Calculated properties

Calculations on 1T-TiSSe [P3m1, trigonal] with rev-vdW-DF2 yield a heat of formation of -1.32 eV per atom.
Calculations on KAcCl₄ [P4/mmm, tetragonal] with HSE06 yield a heat of formation of -2.52 eV per atom.
With r2SCAN, we obtain for Pd4Au4Ag [I4/mmm] a heat of formation of -0.10 eV per atom.
Calculations on CoAuCu₄Sn₆ [P3̄m1, trigonal] with r2SCAN yield a heat of formation of 0.01 eV per atom.
Calculations on a freestanding sheet of Bi₂OS₂ [C2/m, monoclinic] (1 layer) with r²SCAN+D3(BJ) yield a heat of formation of -0.65 eV per atom.
Calculations on ZrNiSi [Imm2] with PET-OMat-S (machine-learned potential) yield a heat of formation of -0.88 eV per atom.
With SevenNet-l3i5+D3(BJ) (machine-learned potential), we obtain for SrHOI [C2/m, monoclinic] a heat of formation of -2.02 eV per atom.
Calculations on MnPd₃Ga₂ [P4/mmm, tetragonal] with HSE06 (remark: doubtful: it includes the strain energy of another functional's geometry) yield a heat of formation of -0.73 eV per atom.
With PET-OMat-S (machine-learned potential), we obtain for Ba₄Pd₈As₄BiSb₃ [Amm2, orthorhombic] a heat of formation of -0.75 eV per atom.
Calculations on BeNaAgSiSe4 [I-4] with PBEsol yield a heat of formation of -0.56 eV per atom.
Calculations on ScAl₃As₄S₁₆ [I4̄, tetragonal] with LDA yield a heat of formation of -0.56 eV per atom.
Calculations on Sc3Ru3Ge2Si [P-62m] with HSE06 (remark: doubtful: it includes the strain energy of another functional's geometry) yield a heat of formation of -1.08 eV per atom.
Calculations on Ta₅Te₄ [I4/m, tetragonal] with MS1 (remark: doubtful: it includes the strain energy of another functional's geometry) yield a heat of formation of -0.17 eV per atom.
With LDA, we obtain for a sheet of Sn2Mo2S5Se3 [Cm] (1 layer) (remark: doubtful: it includes the strain energy of another functional's geometry) a heat of formation of -0.43 eV per atom.
With PET-OMat-S (machine-learned potential), we obtain for SrMg₂InGe [I4mm, tetragonal] a heat of formation of -0.39 eV per atom.
Calculations on La2GaSi5 [Amm2] with optB88-vdW (remark: doubtful: it includes the strain energy of another functional's geometry) yield a heat of formation of -0.38 eV per atom.
Calculations on Nb₃GaC [Cmcm, orthorhombic] with r2SCAN yield a heat of formation of -0.61 eV per atom.
Calculations on HfO₂ [Pbcn, orthorhombic] with LDA (remark: doubtful: it includes the strain energy of another functional's geometry) yield a heat of formation of -3.95 eV per atom. In the lab, HfO2 (monoclinic, P21/c) shows a formation enthalpy of -1144.7 kJ/mol (298 K).
With r2SCAN, we obtain for Sr₈RhAu₂ [C2/m, monoclinic] a heat of formation of -0.40 eV per atom.
With PBEsol, we obtain for Zn₂Se₃O [Pn3̄m, cubic] a heat of formation of 0.12 eV per atom.
With PET-MAD-S 1.6 (machine-learned potential), we obtain for CuAuSn [F4̄3m, cubic] a heat of formation of -0.01 eV per atom.
Calculations on Ba₃Sr₂Nb₄O₁₅ [P3m1, trigonal] with N12 (remark: doubtful: it includes the strain energy of another functional's geometry) yield a heat of formation of -2.89 eV per atom.
Calculations on Ir2Sn3 [C2/c] with PBEsol yield a heat of formation of -0.22 eV per atom.
Calculations on Ir₂Bi₂TeS [P2₁, monoclinic] with PBEsol yield a heat of formation of -0.22 eV per atom.